Calculated properties

1. amorphous InGaZnO4 (a-InGaZnO4), O atom (bonded to 2 Ga and 1 Zn; 2.94 Å from the defect) at an O vacancy (charge +2; the missing O was bonded to 2 Ga and 1 Zn; nearest metals Zn at 1.9 Å, Ga at 2.1 Å, Ga at 2.7 Å, In at 3.6 Å and Ga at 3.8 Å): r2SCAN (remark: not checked against measurements; a learned potential made the glass; includes a lasting rearrangement of the glass; without the cell's charged background, about 0.2 eV higher per unit of positive charge; with the core hole its sign may differ) initial-state contribution to the O 1s binding energy shift from the average over O atoms in the defect-free film -0.30 eV, O 1s binding energy shift in the initial-state approximation, relative to the same atom without the defect -0.34 eV